Within GGA-PBEsol, tetragonal ordered HgSe<sub>0.8</sub>Te<sub>0.2</sub> [I-4m2, No. 119] (-1% uniaxial strain along [001]) is found to have an a-axis lattice constant of 4.432 angstrom, a cell length c of 30.44 angstrom, a density of 8.035 g/cm^3, an average nearest-neighbor distance ⟨d<sub>NN</sub>⟩ of 2.676 angstrom, a smallest first-neighbour distance of tellurium of 2.787 angstrom and a largest Te–ligand distance in the first coordination shell of 2.787 angstrom.

monoclinic ordered W<sub>0.5</sub>Mo<sub>0.5</sub>O<sub>3</sub> [P2<sub>1</sub>/m, No. 11] (-3% uniaxial strain along [001]) was studied in GGA-PBE, where its a-axis lattice constant equals 6.766 angstrom, its lattice parameter b equals 5.374 angstrom, its cell length c equals 6.503 angstrom, its density equals 5.470 g/cm^3, its average nearest-neighbor distance ⟨d<sub>NN</sub>⟩ equals 1.821 angstrom and its smallest first-neighbour distance of oxygen equals 1.728 angstrom.

orthorhombic TiHfN [Cmmm, No. 65] was studied in GGA-PBE, where its a-axis lattice constant equals 7.036 angstrom, its lattice parameter b equals 7.544 angstrom, its cell length c equals 3.152 angstrom, its density equals 9.543 g/cm^3 and its average nearest-neighbor distance ⟨d<sub>NN</sub>⟩ equals 2.140 angstrom.

Within GGA-PBEsol, monoclinic Al<sub>3</sub>GaIn<sub>2</sub>N<sub>6</sub> [Cm, No. 8] is found to have an a-axis lattice constant of 12.03 angstrom, a lattice parameter b of 3.245 angstrom, a cell length c of 7.714 angstrom, a density of 5.298 g/cm^3, an average nearest-neighbor distance ⟨d<sub>NN</sub>⟩ of 1.944 angstrom and a lattice parameter β (conventional cell) of 104.8 deg.

Within PBE+D3(BJ), Mo3ReS8 [P-6m2] (-1.5% uniaxial strain along [1-100]) is found to have an a-axis lattice constant of 3.112 angstrom, a cell length c of 24.08 angstrom, a density of 5.958 g/cm^3, an average nearest-neighbor distance ⟨d<sub>NN</sub>⟩ of 2.389 angstrom, a smallest first-neighbour distance of sulfur of 2.387 angstrom and a largest S–ligand distance in the first coordination shell of 2.403 angstrom.

hexagonal SnSrNa<sub>2</sub>O<sub>4</sub> [P-6m2, No. 187] (+1.6% uniaxial strain along [0001]) was studied in GGA-PBE, where its a-axis lattice constant equals 4.028 angstrom, its cell length c equals 9.521 angstrom, its density equals 3.926 g/cm^3, its average nearest-neighbor distance ⟨d<sub>NN</sub>⟩ equals 2.196 angstrom, its smallest first-neighbour distance of tin equals 1.961 angstrom and its largest Sn–ligand distance in the first coordination shell equals 1.961 angstrom.

Within GGA-PBEsol, Fe6CoPt [P4/mmm] is found to have an a-axis lattice constant of 4.045 angstrom, a cell length c of 5.758 angstrom, a density of 10.38 g/cm^3, an average nearest-neighbor distance ⟨d<sub>NN</sub>⟩ of 2.461 angstrom, a smallest first-neighbour distance of iron of 2.438 angstrom and a largest Fe–ligand distance in the first coordination shell of 3.035 angstrom.

monoclinic WSnO<sub>5</sub> [Pm, No. 6] (at 12 GPa) was studied in GGA-PBE, where its a-axis lattice constant equals 3.698 angstrom, its lattice parameter b equals 3.733 angstrom, its cell length c equals 6.406 angstrom, its density equals 7.190 g/cm^3 and its average nearest-neighbor distance ⟨d<sub>NN</sub>⟩ equals 1.894 angstrom.

rhombohedral TaZrCSi [R3m, No. 160] was studied in GGA-PBE, where its a-axis lattice constant equals 3.226 angstrom, its cell length c equals 20.13 angstrom, its density equals 8.575 g/cm^3, its average nearest-neighbor distance ⟨d<sub>NN</sub>⟩ equals 2.356 angstrom, its smallest first-neighbour distance of carbon equals 2.196 angstrom and its largest C–ligand distance in the first coordination shell equals 2.293 angstrom.

Within GGA-PBE, rhombohedral ordered K<sub>0.8</sub>Na<sub>0.2</sub>Cl [R-3m, No. 166] (-1.2% biaxial strain in the (0001) plane) is found to have an a-axis lattice constant of 4.353 angstrom, a cell length c of 54.88 angstrom, a density of 1.972 g/cm^3, an average nearest-neighbor distance ⟨d<sub>NN</sub>⟩ of 3.090 angstrom, a smallest first-neighbour distance of potassium of 3.151 angstrom and a largest K–ligand distance in the first coordination shell of 3.152 angstrom.

SnGe6Si [P3m1] (-1.5% uniaxial strain along [0001]) was studied in GGA-PBEsol, where its a-axis lattice constant equals 4.071 angstrom, its cell length c equals 13.14 angstrom, its density equals 5.130 g/cm^3, its average nearest-neighbor distance ⟨d<sub>NN</sub>⟩ equals 2.455 angstrom, its smallest first-neighbour distance of germanium equals 2.418 angstrom and its largest Ge–ligand distance in the first coordination shell equals 2.556 angstrom.

La2FeAlO6 [R-3] was studied in GGA-PBEsol, where its a-axis lattice constant equals 5.362 angstrom, its cell length c equals 13.00 angstrom, its density equals 7.029 g/cm^3, its average nearest-neighbor distance ⟨d<sub>NN</sub>⟩ equals 2.007 angstrom, its smallest first-neighbour distance of lanthanum equals 2.471 angstrom and its largest La–ligand distance in the first coordination shell equals 2.471 angstrom.